Computed values

Calculations on interstitial-type O defect near the boundary of non-crystalline SiO2 on non-crystalline InGaZnO4 (6.2 Å into the amorphous SiO2 from interface 2, bonded to 1 O + 1 Si at charge 0) with HSE06 hybrid DFT (remark: one site in one model; shallow levels aren't counted) yield an only stable charge state within the gap of amorphous InGaZnO4 of 0.00 e.